Simulation summary

Hf3NbC3N (space group Amm2) was studied in PET-MAD-S 1.6 (machine-learned potential), where its shear modulus (Hill average) equals 167.4 GPa, its Young's modulus (Hill average) equals 404.1 GPa, its Poisson's ratio (Hill average) equals 0.207, its longitudinal speed of sound in a polycrystal equals 6.197 km/s, its transverse speed of sound in a polycrystal equals 3.766 km/s and its elastic Debye temperature equals 542.1 K.